## tungstic oxide (P2_1/c, #14)
r2SCANh results
optical dielectric constant: 4.95
min ω_opt(Γ): 58 cm^-1
max. Gamma-point phonon frequency (incl. LO/TO splitting): 1095 cm^-1
static birefringence Δn(0): 3.99
ω_min of the polar optical modes: 124 cm^-1
observed: WO3 (phase not stated): electronic permittivity = 5 (298 K, evaporated film)

## beryllium orthovanadate (R3, #146)
DFT-HSE06 results
computed electronic band gap: 4.84 eV